DFT results

BEEF-vdW (VASP, free layers: 2, k points: 12, layers: 4) gives O2 on clean Ti(0001) an O2 dissociation activation energy Ea of 0.00 eV, a reaction energy for dissociative O2 adsorption of -11.51 eV and a work function Φ before O2 reaches the surface of 4.53 eV.
HSE06 (VASP) gives O2 on a single molybdenum adlayer on the (110) face of tungsten with 3/4 of a monolayer of chemisorbed oxygen an O2 dissociation activation energy Ea of 0.16 eV, a reaction energy for dissociative O2 adsorption of -6.29 eV and a work function Φ before O2 reaches the surface of 6.22 eV.
the mean of r2SCAN and BEEF-vdW predicts that O2 on Ir(111) with 3/8 ML of preadsorbed O next to the pair has an O2 dissociation activation energy Ea of 0.25 eV, a reaction energy for dissociative O2 adsorption of -1.69 eV and a work function Φ before O2 reaches the surface of 6.06 eV.
BEEF-vdW (Quantum ESPRESSO, free layers: 2, k points: 12, layers: 4) predicts that O2 on Pt(111) at +2% strain, with oxygen at 3/8 ML, away from the pair has an O2 dissociation activation energy Ea of 0.39 eV, a reaction energy for dissociative O2 adsorption of -0.77 eV and a work function Φ before O2 reaches the surface of 6.17 eV.
r2SCAN (our DFT code) gives O2 on Rh(111) with 3/8 ML of preadsorbed O next to the pair an O2 dissociation activation energy Ea of 0.21 eV, a reaction energy for dissociative O2 adsorption of -2.32 eV and a work function Φ before O2 reaches the surface of 6.04 eV.
BEEF-vdW (VASP) gives O2 on a one-atom-thick Pt overlayer on Ir(111) with 3/8 ML of O adatoms at sites neighboring the pair an O2 dissociation activation energy Ea of 0.79 eV, a reaction energy for dissociative O2 adsorption of 0.74 eV and a work function Φ before O2 reaches the surface of 6.45 eV.
BEEF-vdW (Quantum ESPRESSO) gives O2 on Mo(110), with oxygen at 3/8 ML, away from the pair an O2 dissociation activation energy Ea of 0.00 eV, a reaction energy for dissociative O2 adsorption of -6.99 eV and a work function Φ before O2 reaches the surface of 5.34 eV.
BEEF-vdW (VASP) gives O2 on clean Nb(110) an O2 dissociation activation energy Ea of 0.00 eV, a reaction energy for dissociative O2 adsorption of -9.37 eV and a work function Φ before O2 reaches the surface of 4.71 eV.